Computed values

According to SevenNet-l3i5 (machine-learned potential), Hf2Mn3Fe (R-3m) (+2.25% biaxial strain in the (10-10) plane) has a V/N of 14.5 Å³ per atom.

At the DFT-LDA level, trigonal Sn<sub>4</sub>S<sub>5</sub>Se<sub>2</sub>Te (P3m1, No. 156) (-1.5% uniaxial strain along [11-20]) shows an average DOS within approximately ±0.4 eV of the Fermi level of 0.161 states/eV per atom.

According to r2SCAN meta-GGA, Bi2RuTiO6 (R-3m) has a cell parameter a of 5.484 Å, a c of 14.78 Å, a mass per unit volume of 8.579 g/cm^3, a mean distance to the closest neighbouring atom of 2.049 Å, a shortest Ru nearest-neighbour distance of 2.069 Å and a maximum first-shell bond length around ruthenium of 2.069 Å.

According to SevenNet-0+D3(BJ) (machine-learned potential), CH4N2Se (P4/nmm) (remark: doubtful: it relaxed to a cell whose proportions differ from the given one's by over 8%) has an elastic stiffness constant C<sub>44</sub> of 8.11 GPa and a Poisson's ratio (Voigt–Reuss–Hill average) of 0.312.